Computed values

r²SCAN+rVV10 run on BiPd2Sr2 [C2/c] finished: real part of the dielectric constant at a wavelength of 633 nm = 2.3, imaginary part of the dielectric function at 633 nm = 13
r²SCAN run on NbTa2 [P-3m1] finished: real part of the dielectric constant at a wavelength of 633 nm = -3.9, imaginary part of the dielectric function at 633 nm = 9.6